{"formula": "Cu1 Ga2 Hf6", "sg": "#189", "xc": "HSE06", "N(E) within ~0.4 eV of EF [states/eV per atom]": 0.608}